formula; space group; functional; CIELAB lightness L*; a*; colour coordinate b*; metric chroma C*ab
V3Zn2C; P4_132; DFT-r2SCAN; 78; 1; 1; 1